Simulation summary

| Compound | Space group | Functional | K_0 [GPa] |
|---|---|---|---|
| Zn8Te2Se5S | P3m1 | r²SCAN | 61 |
| CsNiCuP2 | I-4m2 | r²SCAN | 43 |
| Sc3Hf4N8 | C2/m | r²SCAN | 221 |
| Sr2Ca3Si2N6 | C2/c | r²SCAN | 100 |